{"compound": "Al3PAs2", "space_group": "I-4m2", "system": "(100) surface, 4.0 Å film", "method": "RPBE", "electron affinity [eV]": 3.44}
{"compound": "rock-salt NaF", "space_group": "Fm-3m, cubic", "method": "GGA-PBEsol", "lattice constant a [Å]": 4.629, "lab value": "a = 4.633 Å (NaCl structure, 293 K)"}
{"compound": "Li2CN2 (100) surface", "space_group": "I4/mmm, tetragonal", "system": "thickness t = 7.4 Å", "method": "PBE0@PBE", "ionization potential [eV]": 6.16}
{"compound": "1T-TiSe2", "space_group": "P-3m1, trigonal", "system": "2D form, layer count 3", "method": "PBE+D3(BJ)", "work function [eV]": 5.35}
{"compound": "WC-type NbN (11-20) surface", "system": "thickness t = 7.4 Å", "method": "LDA", "remark": "doubtful: it includes the strain energy of another functional's geometry", "surface energy [J/m2]": 3.31}
{"compound": "CdSnPAs (11-20) surface", "space_group": "R3m, rhombohedral", "system": "thickness t = 6.4 Å", "method": "GGA-PBEsol", "mean distance to the nearest neighbour [Å]": 2.545, "distance between the film's outermost nuclei [Å]": 5.015, "shortest distance between two atoms [Å]": 2.498}
{"compound": "α′-CoFe", "method": "GGA-PBEsol", "mean Fermi velocity [10⁵ m/s]": 4.009, "spin polarisation near the Fermi level [%]": -55.24, "largest spin moment on one atom [μB]": 2.766, "lab value": "ordered moment 3.05 μB (ordered CsCl type, for Fe, approximate)"}
{"compound": "As2Te3", "system": "neutral Te vacancy (site 2 of 2) in a sheet, 30-atom cell", "method": "r²SCAN", "height between the outermost atoms [Å]": 3.478, "mean outward shift of the defect site's first shell of neighbours [Å]": -0.350, "largest shift of a host atom [Å]": 1.196}